r²SCAN on r²SCAN+rVV10 geometries predicts that one He atom in non-crystalline silicon oxycarbide containing 9 atom % C but no H (simulation cell Si42C10O64) (at one cell's limiting aperture, a ring window of 7 Si and 7 O atoms, centered 2.3 Å from the closest atom of the undeformed glass, nearest contact He–O 2.38 Å) (remark: not checked against measurements; the glass is a bond-switching model) has an energy barrier for permeation from the gas phase to the highest saddle point on the most favourable path through the glass of 0.19 eV and an Ea for diffusion (highest transition state on the easiest route through the glass vs. the most stable site) of 0.19 eV.
PBE0-D3(BJ) gives the gas-phase reaction SiMe3(NMe2) + HF → SiMe3F + HNMe2 (remark: not checked against measurements; the barrier from the reactants' complex may be much higher) an apparent enthalpy barrier of the single step at 298 K, relative to infinitely separated reactants of 10.0 kJ/mol and a single-step activation entropy from isolated reactants at T = 298 K, p = 1 bar of -152 J/(mol K).
r2SCAN meta-GGA predicts that interstitial F in non-crystalline In2O3 (fluoride site at q = -1, F–In bond lengths 2.13, 2.24 and 2.63 Å, EF at the CBM, referenced to ½F2) (remark: a learned potential made the glass; not checked against measurements; one site in one model) has an E_f (q = -1) of -3.33 eV.
HSE06 hybrid DFT predicts that Si dangling bond with two N and one O back bonds near the Si(001)/Si4O5N2 interface (4.1 Å into the amorphous Si4O5N2 from interface 1, total charge 0, reaction: Si-Cl + H2O → Si-OH + HCl) (remark: one path at one site in one model; an end point may not be fully relaxed; the path dips below its start; not checked against measurements) has an energy barrier from the initial state to the transition state of 0.73 eV and a reaction energy of -0.04 eV.
scalar-relativistic Hartree-Fock predicts that a free pair of neutral helium and aluminum atoms (zero of energy at infinitely separated atoms, lowest electronic state obtained) (remark: not checked against measurements) has a V(r = 1.2 Å) of 4.668 eV, a V(r = 1.3 Å) of 3.307 eV, a V(r = 1.4 Å) of 2.432 eV, a V(r = 1.5 Å) of 1.848 eV, a V(r = 1.6 Å) of 1.439 eV and a V(r = 1.8 Å) of 0.905 eV.
PBE0-D3(BJ)/SMD//B3LYP-D4 with no outer waters gives the aqueous conversion of [Ru(SO4)2(H2O)4]⁻ (octahedral, doublet, ligand bound by 2 sulfuryl O) to [Ru(SO4)2(H2O)3]⁻ (octahedral, doublet, ligand bound by 3 sulfuryl O) (balanced by liquid water; ligand, in any protonation state: sulfate) (remark: not checked against measurements) a standard Gibbs energy change (ΔG°, 25 °C) of 19.0 kJ/mol.
rev-vdW-DF2 gives solid Co(cod)(C5H5) (molecular crystal, space group P21/c, 4 formula units per primitive cell) (remark: this method missed its lab check on differences between like compounds; probably too high, as the crystal has no thermal expansion or disorder; a very soft mode may overstate the entropy and pressure) a sublimation entropy ΔS_sub at 298 K and 1 bar of 210 J/(mol K).
r²SCAN+SOC + Boltzmann transport with a constant mean free path predicts that ZrPdGe (Pnma) (geometry optimized at the r²SCAN level, axis convention b < a < c) (remark: not checked against measurements; its Fermi surface is small, so slight doping could change this greatly) has a transverse ordinary magnetoresistance Δρ/ρ0 (three-axis mean, B × mean free path = 100 T·nm) of 5.9 %, a transverse ordinary magnetoresistance Δρ/ρ0 (three-axis mean, B × mean free path = 1000 T·nm) of 180 %, an orbital Δρ/ρ (B ∥ I, three-axis average, Bℓ = 100 T nm) of 0.78 % and an orbital Δρ/ρ (B ∥ I, three-axis average, Bℓ = 1000 T nm) of 8.7 %.
r²SCAN+rVV10 predicts that B3-type GaN with La at 8.33% cation-site occupancy (unstressed, disorder represented by a single Ga44La4N48 quasirandom cell) has a V per cation of 23.94 Å3.
r2SCAN meta-GGA gives interstitial oxygen in tantalum heminitride (P-31m) (H2O and H2 partial pressures of 1 bar each, compound formation neglected) (remark: not checked against measurements) a log₁₀ ceq (dissolved O atoms per host atom, T = 100 °C) of -9.7, a log₁₀ ceq (dissolved O atoms per host atom, T = 400 °C) of -6.5 and a log₁₀ ceq (dissolved O atoms per host atom, T = 800 °C) of -4.8.
RPBE//r²SCAN+rVV10 gives the removal of one surface atom as H2O(g) on originally adsorbate-free amorphous Al2O3 following an uptake of 9.9 HCl per nm² (periodic surface cell, 1.11 nm² in area) (remark: not checked against measurements; a rebuilt layer, which a real surface needn't reach; an upper bound; one patch of a glass that a learned potential made) an energy of removal at the most favourable site found, using surface ligands where any are needed of 0.66 eV.
transition-state theory on r²SCAN-D4//PBE0-D3(BJ) with Lindemann falloff gives the gas-phase reaction Ta(N(CH3)2)5 → Ta(CH3NCH2)(N(CH3)2)3 + HN(CH3)2 (remark: the same calculation in ωB97M-V missed its lab check on main-group rates) a log10(k_uni/s⁻¹) at 300 °C, 100 Pa N2 buffer gas of 1.9.
HSE06-D3(BJ)//r²SCAN+rVV10 predicts that the reaction N-Hf(NEtMe)3* + NH3 + NH3 → N-Hf(NH2)(NEtMe)2* + HNEtMe + NH3 (co-reactant's ligand exchange; following N-H* + Hf(NEtMe)4 → N-Hf(NEtMe)3* + HNEtMe; the grafted Hf is bonded to one NH and one NH2 of the surface) on (0001) surface of β-Si3N4 covered by 6.0 NH2 and 6.0 NH per nm² (slab model with a 1.50 nm² lateral cell) (remark: r2SCAN+rVV10 missed its lab check on barriers) has an activation barrier from the adsorbed state of 0.99 eV, a relative energy of the transition state (zero = separated reactants) of 0.10 eV, a reverse activation energy from the adsorbed products of 0.56 eV and an energetic span of the reaction path, desorption included (largest rise from any state to a later one) of 1.12 eV.
r²SCAN+rVV10 gives an unsupported (001) nanosheet comprising 6 cationic layers of m-ZrO2 (P21/c) (2 O removed per 27 Å² of each surface, with 2 F added in place of each) (remark: not checked against measurements) an average cation Bader charge in cation layer 1 from the surface (averaged over both surfaces) of 2.77 e, an average cation Bader charge in cation layer 2 from the surface (averaged over both surfaces) of 2.67 e and an average cation Bader charge in cation layer 3 from the surface (averaged over both surfaces) of 2.67 e.
HSE06 hybrid DFT gives ruthenium at the tantalum position in B-ditantalum pentoxide a nearest-neighbor Ru-O distance (charge state -3) of 1.97 Å and a displacement of Ru from the lattice site in charge state -3 of 0.27 Å.
rev-vdW-DF2//r²SCAN+rVV10 gives the reaction OH* + HCOOH → O2CH* + H2O on amorphous SiO2 with 4.1 OH per 100 Å² of surface (1.45 nm² of surface per supercell) (remark: not checked against measurements; one patch of a glass that a learned potential made; other bonds change too; the slab has a lower form) an energy of the adsorbed products relative to the separated reactants of -0.40 eV, a ΔEr for non-interacting reactants going to non-interacting products of 0.12 eV and a product desorption energy of 0.52 eV.